## CoNiSi2 (Pmm2)
DFT (PBE) results
length of lattice vector a: 2.907 Å
cell length b: 3.320 Å
c-axis lattice parameter: 4.747 Å

## rhombohedral ordered Ge0.25Si0.75 (R3), As incorporated on the Ge sublattice (As_Ge) (site 2 of 3), site fraction 1/6
DFT (PBEsol) results
length of lattice vector a: 6.725 Å
c-axis lattice parameter: 19.07 Å
average distance from the dopant site to its 4 nearest neighbors: 2.449 Å
atomic volume change ΔΩ/Ω0: 0.099 %

## SnSiO4 (Cmmm), under +1.5% of biaxial strain in the (010) plane ({110} on the underlying tetragonal axes)
DFT (PBEsol) results
length of lattice vector a: 6.374 Å
cell length b: 6.415 Å
c-axis lattice parameter: 3.001 Å

## trigonal Sn3STe2 (P-3m1)
DFT (PBEsol) results
length of lattice vector a: 4.320 Å
c-axis lattice parameter: 10.49 Å

## monoclinic Ga2Al3P4As (Cm), Pb incorporated on the Al sublattice (Pb_Al) (site 2 of 3), site fraction 1/9
DFT (PBEsol) results
length of lattice vector a: 6.807 Å
cell length b: 3.929 Å
c-axis lattice parameter: 16.12 Å
average distance from the dopant site to its 4 nearest neighbors: 2.672 Å
atomic volume change ΔΩ/Ω0: 2.596 %

## trigonal ordered W0.375Mo0.625N (P3m1)
DFT (r2SCAN) results
length of lattice vector a: 2.850 Å
c-axis lattice parameter: 22.97 Å

## monoclinic CoNi3Si4 (Pm), Al incorporated on the Si sublattice (Al_Si) (site 3 of 4), site fraction 1/16
DFT (PBEsol) results
length of lattice vector a: 5.222 Å
cell length b: 3.160 Å
c-axis lattice parameter: 5.700 Å
average distance from the dopant site to its 8 nearest neighbors: 2.457 Å
atomic volume change ΔΩ/Ω0: 0.415 %

## orthorhombic ordered PtGe0.5Si0.5 (Pmn2_1)
DFT (PBE) results
length of lattice vector a: 3.653 Å
cell length b: 5.807 Å
c-axis lattice parameter: 6.078 Å
ρ: 12.64 g/cm^3
mean nearest-neighbor separation: 2.482 Å
shortest interatomic contact: 2.439 Å

## rhombohedral PbSnSeTe (R3m), Sb incorporated on the Te sublattice (Sb_Te), x_Sb = 14.3%
DFT (PBEsol) results
length of lattice vector a: 4.370 Å
c-axis lattice parameter: 21.48 Å
average distance from the dopant site to its 6 nearest neighbors: 3.070 Å
atomic volume change ΔΩ/Ω0: -0.346 %

## SbVS4 (P-6m2)
PBE+D3(BJ) results
length of lattice vector a: 3.345 Å
c-axis lattice parameter: 11.89 Å

## defect chalcopyrite HgGa2S4 (I-4), Si substituting for Ga (site 1 of 2), under +1% of biaxial strain in the (001) plane, 25% Si
DFT (PBEsol) results
length of lattice vector a: 5.566 Å
c-axis lattice parameter: 10.10 Å
average distance from the dopant site to its 4 nearest neighbors: 2.145 Å
atomic volume change ΔΩ/Ω0: -0.198 %

## hexagonal Sc2FeO3S (P-6m2), Sb incorporated on the S sublattice (Sb_S), site fraction 1/4
DFT (PBEsol) results
length of lattice vector a: 3.327 Å
c-axis lattice parameter: 10.61 Å
average distance from the dopant site to its 6 nearest neighbors: 2.817 Å
atomic volume change ΔΩ/Ω0: 1.709 %